Ga₂AlP₃ (gallium aluminum phosphide) (space group I-4m2), (100)-oriented surface, 7.7 Å film by PBE → calculated lowest direct bandgap 1.842 eV
MgZn3S2Se2 (space group P3m1), (11-20) surface, 10.0 Å film by r2SCAN+D3(BJ)-ATM → CBM depth below vacuum 3.5 eV
TaVSe₈ (tantalum vanadium selenide) (space group P422) by AM05 → electronic DOS in a window of about ±0.4 eV centered on the Fermi energy 0.308 states/eV per atom
silicon(IV) oxide(100) surface (space group Pna2₁), 10.3 Å film by PBEsol → VBM depth below vacuum 7.0 eV; vs measured: SiO2 (amorphous): ionisation energy = 9.4 eV
TaNbN (tantalum niobium nitride) (space group P4/nmm), (100)-oriented surface, 4.7 Å film by PBE → average nearest-neighbor distance 2.079 angstrom, film thickness t from the outermost nuclear positions 3.201 angstrom, shortest nearest-neighbor distance 2.008 angstrom
Ir-Cu-Co-Al compound Ir₃CuCo₂Al₆ (space group P-3m1), (10-10)-oriented surface, 10.9 Å film by PBE → surface energy per unit area 2.0 J/m2
HfZrN₂ (hafnium zirconium nitride) (space group P-6m2) by PET-OMat-S (machine-learned potential) → frequency of the lowest Γ-point optical mode (negative values denote imaginary frequencies) 144.5 cm⁻¹
Mn-Co-Pb compound MnCoPb (space group P6₃/mmc), (11-20)-oriented surface, 4.5 Å film by PBE → average nearest-neighbor distance 2.546 angstrom, film thickness t from the outermost nuclear positions 3.652 angstrom, shortest nearest-neighbor distance 2.500 angstrom
S₃SeTa₂Te₄W₂ (space group P3m1) by rVV10 → D_calc 8.389 g/cm3, average nearest-neighbor distance 2.639 angstrom, unit-cell parameter a 3.461 angstrom, unit cell dimension c 27.00 angstrom, average distance between Se and its 3 nearest neighbours 2.584 angstrom, average distance between Te and its 3 nearest neighbours 2.802 angstrom
SnSb2Te4 (space group R-3m), sheet, 1 layer by rVV10 → CBM depth below vacuum 4.5 eV
Ge₆Si₇Sn (space group Cm), P substituting for Si (site 6 of 7), 1 in 21 by r2SCAN (remark: doubtful: it includes the strain energy of another functional's geometry) → substitutional energy 0.7 eV
CuPt-ordered AsIn₂P (space group R3m), neutral As-on-P antisite, 28-atom cell, from the pure elements by PBE → ΔEf 0.0 eV